Calculated properties

## zinc-blende GaAs (F-43m), Be on Ga's site next to a vacancy of As, net spin 1 μB at charge +1 and 0 μB at charge 0, in a metastable form at charge +1 and 0
HISS results
remark: one charge is never the lowest (negative U); one vibration describes it poorly; from an extrapolated curve; such barriers missed their lab check, and real ones can be far lower
Marcus hole-capture barrier, q = 0: 0.05 eV

## reaction Zr(CH3O)(MeCp)2(CH3)* → Zr(CH3O)(MeCp)2* + CH3* on Al-terminated D023-ZrAl3(110)
harmonic transition-state theory on RPBE//rev-vdW-DF2 results
remark: the reactant is unbound in this method, so this means little
log10 kf(200 °C) in s⁻¹: 7.1
log10 kf(300 °C) in s⁻¹: 8.2
log10 kf(400 °C) in s⁻¹: 8.9

## pristine monoclinic HfO₂(001), C atom (in C4F4; bonded to F and 2 C) of reacted hexafluorobutadiene (split into C4F4 (on Hf and O) and 2 × F (on Hf)), coverage 0.95 per nm²
HSE06 ΔSCF on r2SCAN+rVV10 geometries results
remark: its lab check passed, but had no case like this; the surface is metastable, as it has a lower form; other products may be lower; less sure, as electrons probably drifted into a level that the hole pulls down
BE(C 1s) relative to E_vac of the surface prior to adsorption (single-line experimental calibration): 293.29 eV

## low-cristobalite SiO₂(101) carrying 4.9 non-geminal silanols per nm², with 2.5 HF per nm² added, one impact of a neutral 25 eV Ar atom, incident along the normal, aimed at a point 0.1 Å from the highest Si atom, on a line that passes 0.65 Å from F 0.4 Å above the top and 0.10 Å from Si 1.1 Å below the top, slab at 0 K, depths below the host's highest atom, negative above it
r2SCAN molecular dynamics results
remark: the total energy wasn't well conserved; one trajectory, not a mean
kinetic energy carried by the projectile 1.2 fs into the trajectory: 25.01 eV
kinetic energy carried by the projectile 7.1 fs into the trajectory: 24.85 eV
kinetic energy carried by the projectile 13 fs into the trajectory: 23.18 eV
kinetic energy carried by the projectile 20.4 fs into the trajectory: 12.82 eV
kinetic energy carried by the projectile 30.8 fs into the trajectory: 6.64 eV
kinetic energy carried by the projectile 43.4 fs into the trajectory: 3.27 eV

## the aqueous cleavage of the Ge-O bond of Ge(OGeH3)2(OH)-OGeH3 (a cluster model of GeO2) by OH⁻, 3 further explicit waters, etchant at 1 mol/L, associative path
PBE0-D3(BJ)/SMD//B3LYP-D4 results
remark: this method missed its lab check
Δ‡G at 25 °C (greatest increase from the reactants or any preceding local minimum): 45.6 kJ/mol
decadic logarithm of the Eyring–Polanyi rate per bond in s⁻¹ at 25 °C with etchant at 1 mol dm⁻³: 4.8

## polar o-phase (Pca21) ZrO₂ (011) film with 8 layers of metal ions and vacuum on both sides, polar axis c, with 3 × (O replaced by NH) on each face per 38 Å² cell
HSE06 on r2SCAN+rVV10 geometries results
remark: not checked against measurements; sensitive to the arrangement of H; the k-mesh can miss a band edge
electron affinity from the bulk CBM at the positive polar surface: 0.18 eV
electron affinity (EA) based on the bulk conduction band edge, on the face with negative polarisation charge: 0.69 eV

## w-AlN, Mo(Al) defect, charge -1, spin 2, about C1 symmetry, nucleus: Al with 4 N at 1.82 to 1.90 Å, 3.19 Å from the atom with the most spin
HSE results
remark: the isotropic part lacks core polarization
smallest-magnitude principal value of the ²⁷Al hyperfine tensor: 5.98 MHz
intermediate-magnitude principal value of the ²⁷Al hyperfine tensor: 7.04 MHz
principal ²⁷Al hyperfine coupling of largest magnitude: 7.85 MHz

## SiH₃SiHSiH₃ adsorbate on Co/Si-terminated CoSi(100) with a preadsorbed Me-amd density of 3.2 nm⁻², 1.56 nm² cell, Me-amd: N,N'-dimethylacetamidinate
rev-vdW-DF2 results
remark: this method missed its lab check on clean surfaces; the layer has a lower arrangement that the search missed
E_f (vs. SiH₄(g), H₂(g)): 0.22 eV